{"formula": "Ti2Si", "sg": "I4/mcm", "xc": "DFT (r2SCAN)", "heat of formation [eV/atom]": -0.71}
{"formula": "diyttrium carbide", "sg": "P-3m1, no. 164", "xc": "DFT (r2SCAN)", "highest magnetic moment on any atom [Bohr magnetons]": 0.07, "saturation magnetic polarisation Js [T]": 0.00, "absolute value of the spin polarization at EF [%]": 0.00}
{"formula": "VLaP2", "sg": "Pnma, no. 62", "xc": "r2SCAN+rVV10", "total magnetic moment per atom [Bohr magnetons per atom]": 0.00}
{"formula": "IrLiK2H6", "sg": "Fm-3m, no. 225", "xc": "hybrid DFT (HSE06)", "computed band gap [eV]": 3.91}
{"formula": "V2SnLi2O6", "sg": "Pnma, no. 62", "xc": "r2SCAN+U", "incompressibility [GPa]": 123}
{"formula": "Mg(VO)2(PO4)2", "sg": "C2/m", "xc": "r2SCAN+U", "incompressibility [GPa]": 116}
{"formula": "Ni3V5Hf2", "sg": "Pmma, no. 51", "xc": "DFT (r2SCAN)", "mean atomic volume [Å³/atom]": 14.1}
{"formula": "OsScPb2O6", "sg": "R3, no. 146", "xc": "hybrid DFT (HSE06)", "remark": "the magnetic order is undecided", "total magnetic moment per atom [Bohr magnetons per atom]": 0.00}
{"formula": "TcFe3O8", "sg": "C2, no. 5", "case": "(2 0 -1) surface", "xc": "DFT (r2SCAN)", "surface energy per unit area [J m-2]": 0.36}
{"formula": "BAsO3Se", "sg": "P21, no. 4", "xc": "r2SCAN+rVV10", "density [g/cm3]": 3.96, "formation energy with respect to competing phases [meV atom⁻¹]": 47, "atomization energy per atom [eV/atom]": 5.01}
{"formula": "cobalt(II) telluride", "sg": "P63/mmc, no. 194", "xc": "DFT (r2SCAN)", "incompressibility [GPa]": 81}
{"formula": "zinc-blende GeSi", "sg": "F-43m, no. 216", "xc": "DFT (r2SCAN)", "computed band gap [eV]": 0.78, "measured": "Si0.5Ge0.5 (alloy, amorphous): optical gap 1.45 eV (film, hydrogenated a-Si,Ge:H, about 50 at.% Ge, glow discharge, Tauc plot)"}